First-principles data

We ran vdW-DF2 on orthorhombic Hf2TiRu3Fe3Ge3 in Imm2 and found that its excess enthalpy over a mechanical mixture of F-43m TiRuFeGe and F-43m HfRuFeGe is 5.037 meV per atom.